{"formula": "CdF2 (111)", "case": "reaction Cd* + pyridine(g) → Cd(py)* (py = pyridine) at a top Cd atom (originally bonded to 7 F), surface unit cell of 1.50 nm²", "xc": "r²SCAN+rVV10", "remark": "not checked against measurements", "reaction energy of the ligand's uptake [eV]": -1.07}
{"formula": "TaCl5* dissociation into TaCl4* and Cl* on Al-terminated Al3Ta(110) with 4.3 preadsorbed I atoms per nm²", "case": "1.4 nm² surface supercell", "xc": "r²SCAN+rVV10//rev-vdW-DF2", "remark": "the same calculation in rev-vdW-DF2 missed its lab check on clean surfaces' barriers; it binds differently on the clean surface", "energy of the transition state less that on the clean surface, both relative to the gas [eV]": 2.00}
{"formula": "SiO2 on the (001) surface of Si0.5Ge0.5 constrained in plane to the silicon lattice", "case": "O atom (bonded to 2 Si at 1.62 to 1.65 Å with an angle of 150°; 3.2 Å from the defect's centre; 0.7 Å into the amorphous SiO2 from the interface) at a Si dangling bond (backed by three O) (charge 0; spin moment 1 μB; 3.2 Å into the amorphous SiO2 from the interface) in a stack", "xc": "hybrid DFT (HSE06)", "remark": "one small model of the interface; the alloy is an ordered stand-in", "intrinsic-atomic-orbital (IAO) charge of O (ground state) [e]": -0.90}
{"formula": "BiSbTe3", "sg": "P2/m", "case": "O on Te's site, an ordered alloy, on the 2n site with 1 Sb + 2 Bi neighbours at a mean 3.04 Å", "xc": "hybrid DFT (HSE06)", "remark": "a lower state may be missing; this method missed its lab check", "only stable charge [e]": 0.00}
{"formula": "Si2H6/C54-TiSi2(111) (Si termination, I precoverage 5.9 nm⁻²)", "case": "1.36 nm² surface supercell", "xc": "r²SCAN+rVV10//rev-vdW-DF2", "remark": "the layer has a lower arrangement that the search missed; a rough estimate, and no saddle", "energy to press the molecule through the layer, relative to the gas [eV]": 0.31}
{"formula": "aqueous conversion of [AsO(C6H4O2)]⁻ (trigonal pyramidal, singlet, ligand bound by 2 phenolic O) to [AsO(C6H5O2)(OH)]⁻ (trigonal pyramidal, singlet, ligand bound by 1 phenolic O, protonated at phenolic O)", "case": "balanced by liquid water; ligand, in any protonation state: catecholate", "xc": "LC-ωPBE-D3(BJ)/SMD//B3LYP-D4 with no outer waters", "remark": "not checked against measurements", "standard Gibbs energy change at 25 °C [kJ/mol]": 14.2}
{"formula": "non-crystalline In–Ga–Zn oxide with [In]:[Ga]:[Zn] = 1:4:1", "case": "In atom (with a share of the trapped electrons; neighbours O at 2.23, 2.33, 2.41 and 2.53 Å; nearest metal Ga at 3.05 Å; 3.9 Å from the defect) at interstitial H (charge -1; as a hydroxyl; nearest metals Ga at 2.3 Å, Ga at 2.5 Å, Ga at 2.5 Å, Ga at 2.6 Å and Ga at 2.7 Å)", "xc": "HSE06 ΔSCF on r²SCAN geometries", "remark": "not checked against measurements; a learned potential made the glass; it may ionize in a larger cell; metals trap two of the electrons, and in HSE06 such forms are almost never as stable as charge +1; without the cell's charged background, about 0.2 eV higher per unit of positive charge", "core-level In 3d binding-energy shift (relative to its element's mean in the defect-free film) [eV]": -0.85}
{"formula": "Ta2C (tantalum carbide)", "sg": "P-3m1", "case": "Zr(Ta) defect", "xc": "RPBE on r²SCAN geometries", "remark": "not checked against measurements", "solution energy (against bulk Zr and bulk Ta) [eV]": 0.21}
{"formula": "perovskite compound LaLuO3", "case": "(111) epilayer, 0% equibiaxial strain, Pnma", "xc": "r²SCAN+rVV10", "remark": "not checked against measurements; 4f levels left out", "share of O in the valence band edge": 0.88, "share of Lu in the valence band edge": 0.07, "share of La in the valence band edge": 0.05, "share of La in the conduction band edge": 0.69, "share of Lu in the conduction band edge": 0.28}
{"formula": "O-vacancy defect near the interface between HfO2 and Ge(001)", "case": "2.4 Å into the amorphous HfO2 from interface 1, the upper (001) face of Ge against HfO2, total charge +1, reaction: H in the O vacancy → the vacancy + H on a nearby anion", "xc": "HISS", "remark": "one path at one site in one model; more than one step, with one saddle converged; a lower spin state wasn't relaxed; not checked against measurements", "forward barrier [eV]": 2.67}
{"formula": "one I solute atom at a substitutional site 5.2 Å under the FM Ni(100) surface", "xc": "BEEF-vdW on rescaled rev-vdW-DF2 geometries", "remark": "the same calculation in rev-vdW-DF2 missed its lab check on pure metals", "substitution energy (I taken from gaseous HI minus ½ H2, Ni returned to ferromagnetic solid Ni) [eV]": 2.23}
{"formula": "anatase TiO2 (I41/amd) with Ta on 6.25% of the Ti sites (1.8×10²¹ cm⁻³)", "case": "periodic array of neutral dopants, at the undoped r2SCAN lattice, no spin-orbit coupling", "xc": "DFT (r2SCAN)", "remark": "not checked against measurements", "Fermi level above the conduction band edge (undoped host with as many electrons in rigid bands) [eV]": 0.449, "density of states at the Fermi level (undoped host with as many electrons in rigid bands) [per eV per cm³]": 8.6e+21}
{"formula": "aqueous etch step in which HF2⁻ breaks the Si-N bond of Si(NH2)2-NH in silicon nitride modeled as the ring cluster Si(NH2)2NH(SiH2NH)3", "case": "3 added explicit waters, c(etchant) = 1 mol/L, along the associative path", "xc": "ωB97M-V/SMD//B3LYP-D4", "remark": "this method missed its lab check", "electronic energy of the reactant complex relative to the separated reactants [kJ/mol]": -53.5, "electronic energy of the first transition state relative to the separated reactants (Si-F forms) [kJ/mol]": -33.0, "electronic energy of the first intermediate relative to the separated reactants (adduct) [kJ/mol]": -112.3, "electronic energy of the second transition state relative to the separated reactants (2 H transfers) [kJ/mol]": -35.8, "electronic energy of the second intermediate relative to the separated reactants (adduct) [kJ/mol]": -62.9, "electronic energy of the third transition state relative to the separated reactants (Si-N breaks) [kJ/mol]": -51.6}
{"formula": "zircon-type ZrSiO4", "case": "H(i) defect, charge -1, C2h symmetry, local vibrational mode: the 2nd highest of 2, a bend or wag of H across its bonds to Si and Si", "xc": "RPBE at r²SCAN's lattice", "harmonic wavenumber [cm-1]": 1388}
{"formula": "BaSnO3 (barium tin oxide)", "sg": "Pm-3m", "case": "cubic perovskite phase, loaded in tension along [111] under uniaxial-stress conditions", "xc": "DFT (r2SCAN)", "remark": "this method missed its lab check; in r2SCAN an instability sets in before the peak", "ideal tensile strength (first peak of the true stress) [GPa]": 38.9, "ratio of the ideal strength to the Young's modulus": 0.152}
{"formula": "bare InAs(110) surface with no adsorbates", "case": "band of the umbrella of CH3 bonded to Si (3 modes per cell) at the reacting site after the step SiMe3(NMe2) → SiMe3* + NMe2*, 1.6 nm² supercell", "xc": "r²SCAN+rVV10", "remark": "the product may have lower forms", "harmonic wavenumber (intensity-weighted mean) [cm-1]": 1243, "harmonic wavenumber with D in place of H [cm-1]": 983}
{"formula": "amorphous Ga-Zn mixed oxide with a molar Ga-to-Zn ratio of 5:1", "case": "Ga atom (bonded to 4 O; 2.72 Å from the defect) at interstitial H (charge -1; as H on metal; nearest metals Ga at 1.5 Å, Ga at 2.7 Å, Ga at 2.8 Å, Ga at 3.2 Å and Zn at 3.4 Å)", "xc": "DFT (r2SCAN)", "remark": "such values missed their lab check; a learned potential made the glass; usually not the lowest form at this charge", "quadrupole coupling C_Q of ⁷¹Ga [MHz]": -23.5, "field-gradient asymmetry η": 0.71}
{"formula": "initial complex of Ta(CH3)Cl4 with Al(CH3)3 on the gas-phase ligand-exchange pathway to Ta(CH3)2Cl3 + Al(CH3)2Cl", "case": "spin singlet", "xc": "ωB97M-V//ωB97X-D3(BJ)", "remark": "not checked against measurements", "enthalpy at 298 K relative to the separated reactants [kJ/mol]": -28.2}
{"formula": "gas-phase abstraction Ti(N(CH3)2)2Cl2 + CH3 → Ti(N(CH3)2)2Cl + CH3Cl", "xc": "transition-state theory with Eckart tunneling on ωB97M-V//ωB97X-D3(BJ)", "remark": "not checked against measurements", "log10 of the reaction probability per collision (100 °C, high-pressure limit)": -16.2, "log10 of the reaction probability per collision (200 °C, high-pressure limit)": -13.7, "log10 of the reaction probability per collision (300 °C, high-pressure limit)": -12.1, "log10 of the reaction probability per collision (400 °C, high-pressure limit)": -11.0}
{"formula": "polar orthorhombic (Pca21) Hf0.5Zr0.5O2 with Al on 9.38% of the cation sites and V on 9.38% of the cation sites", "case": "stress-free, one quasi-random Hf13Zr13Al3V3O64 cell", "xc": "DFT (LDA)", "remark": "not checked against measurements", "lattice constant a [Å]": 5.197, "lattice constant b [Å]": 4.927, "lattice constant c [Å]": 4.972}
{"formula": "O-adsorbed Ag(100) (θ = 6.0 O/nm², initially adsorbate-free surface)", "case": "surface unit cell of 1.33 nm²", "xc": "r²SCAN+rVV10", "number of broken back bonds in the cell": 0}
{"formula": "the reaction Si3H8* → SiH3SiHSiH3* + H* on Si-terminated CoSi2(111) precovered with 3.6 CO per nm²", "case": "1.12 nm² cell", "xc": "RPBE//rev-vdW-DF2", "remark": "the reactant is unbound in this method, so this means little", "activation barrier from the adsorbed reactant [eV]": 0.76}
{"formula": "(2,4-dimethylpentadienyl)(ethylcyclopentadienyl)ruthenium adsorbed on bare θ-TaN(0001), ending in Ta", "case": "molecular adsorbate, areal density 1.12 nm⁻²", "xc": "vdW-DF2", "remark": "the same calculation in r2SCAN+rVV10 missed its lab check; partly dissociated, with a bond stretched by over 18%; the surface is metastable, as it has a lower form; at best metastable, as a reacted form is lower in r2SCAN+rVV10", "adsorption energy (negative if bound) [eV]": -2.67}
{"formula": "C-for-Si substitution at the B20 CoSi(001)‖bcc-Ta(110) coincidence interface", "case": "areal solute density 1/1.15 nm⁻², commensurate 6:15 surface cells, θ = 1°, ε(Ta) = 2.7%, -3.2%", "xc": "DFT (r2SCAN)", "remark": "not checked against measurements; an idealized interface, with no sites tried inside the Ta; r2SCAN probably overstates its magnetism; a lower structure may exist; a lower, rearranged form isn't counted; may not be fully relaxed; the host has moments that may be an artifact; the interface was relaxed in a higher electronic state; the conductor would break within itself first", "free-surface segregation energy from a substitutional site in bulk CoSi (negative if bound) (solute on the CoSi fracture surface) [eV]": -1.44}